Task: estimate the hybrid DFT (HSE06) result for a Ti-on-Zr substitution (Ti$_{Zr}$) in a-O$_{0.6364}$Zr$_{0.1818}$Al$_{0.1818}$ (avg. over sites) (remark: this method failed its lab check; a learned potential made the glass; only 3 of 6 sites gave a value).
Answer: effective Hubbard U in charge state -1 1.63 eV

Q: What does hybrid DFT (HSE06) give for a S-on-Zr substitution (S$_{Zr}$) in a-O$_{0.6667}$Zr$_{0.3333}$ (avg. over sites) (remark: this method failed its lab check; a learned potential made the glass)?
A: The effective Hubbard U in charge state +1 is -2.82 eV and the effective Hubbard U in charge state 0 is 2.69 eV.

Task: estimate the hybrid DFT (HSE06) result for electrons trapped by the film itself in amorphous WO3 (mean over sites) (remark: this method failed its lab check; a learned potential made the glass).
Answer: effective Hubbard U in charge state -1 0.44 eV

Q: What does hybrid DFT (HSE06) give for a C-on-O substitution (C$_{O}$) in a-O$_{0.6}$Al$_{0.4}$ (avg. over sites) (remark: this method failed its lab check; a learned potential made the glass)?
A: The effective Hubbard U in charge state +1 is 0.13 eV, the effective Hubbard U in charge state 0 is 0.14 eV and the effective Hubbard U in charge state -1 is 1.29 eV.

Q: What does hybrid DFT (HSE06) give for a Rh-on-Al substitution (Rh$_{Al}$) in a-O$_{0.625}$Al$_{0.25}$Hf$_{0.125}$ (avg. over sites) (remark: this method failed its lab check; a learned potential made the glass)?
A: The effective Hubbard U in charge state 0 is 1.45 eV and the effective Hubbard U in charge state -1 is 1.25 eV.

Task: estimate the hybrid DFT (HSE06) result for Br in an interstitial position (Br$_{i}$) in a-O$_{0.6667}$Si$_{0.3333}$ (avg. over sites) (remark: this method failed its lab check; a learned potential made the glass; HSE06 spreads holes too much in silica).
Answer: effective Hubbard U in charge state 0 2.19 eV

Q: What does hybrid DFT (HSE06) give for Ni on In's site in amorphous In2O3 (mean over sites) (remark: this method failed its lab check; a learned potential made the glass)?
A: The effective Hubbard U in charge state 0 is 0.44 eV.

Task: estimate the hybrid DFT (HSE06) result for Ge on Te's site in amorphous TeO2 (mean over sites) (remark: this method failed its lab check; a learned potential made the glass; only 2 of 6 sites gave a value).
Answer: effective Hubbard U in charge state -1 -1.43 eV